Calculations on W2Rh3Ir3 in Pm with r2SCAN yield a lightness (L*) of 82, an a* of -1, a b* value of -2 and a CIELAB chroma of 2.